According to PBEsol on HSE06 geometries, the complex formed by calcium replacing gallium and a nitrogen vacancy in wurtzite gallium(III) nitride (charge +1, spin 1/2, about Cs symmetry, nucleus: Ga with 3 N at 1.88 to 1.89 Å, 3.61 Å from the atom with the most spin) has a ⁶⁹Ga nuclear quadrupole coupling eQV_zz/h of 86.1 MHz and a Voronoi atomic spin population ρ of 0.117 electrons.